First-principles data

r²SCAN+rVV10 run on CuAu2InO6 (C2/c, No. 15) finished: elastic constant C44 = 14.4 GPa, elastic constant C55 = 32.0 GPa, elastic constant C66 = 67.0 GPa, elastic constant C15 = 12.4 GPa, elastic constant C25 = 7.0 GPa, elastic constant C35 = 3.4 GPa
DFT-r2SCAN run on Ti5VIr6 (Immm, No. 71) finished: elastic constant C11 = 351 GPa, elastic constant C12 = 179 GPa, elastic constant C13 = 192 GPa, elastic constant C22 = 399 GPa, elastic constant C23 = 180 GPa, elastic constant C33 = 356 GPa
r²SCAN+rVV10 run on Gd(C2O4)Cl·3H2O (P21/c, No. 14) finished: elastic constant C46 = 2.3 GPa
DFT-r2SCAN run on TiMnFeAl (F-43m, No. 216) finished: elastic constant C11 = 165 GPa, elastic constant C12 = 84.8 GPa, elastic constant C44 = 97.8 GPa
DFT-r2SCAN run on Zr6P2S (C2/m, No. 12) finished: elastic constant C46 = 13.7 GPa
DFT-r2SCAN run on Y2GaSn (P21/m, No. 11) finished: elastic constant C46 = 13.9 GPa
DFT-r2SCAN run on ZnMoN2 (P63mc, No. 186) finished: elastic constant C11 = 454 GPa, elastic constant C12 = 149 GPa, elastic constant C13 = 111 GPa, elastic constant C33 = 673 GPa, elastic constant C44 = 71.6 GPa
r²SCAN+rVV10 run on Ba2MnScSe5 (Cmc21, No. 36) finished: elastic constant C11 = 83.0 GPa, elastic constant C12 = 28.7 GPa, elastic constant C13 = 35.2 GPa, elastic constant C22 = 51.7 GPa, elastic constant C23 = 32.4 GPa, elastic constant C33 = 60.7 GPa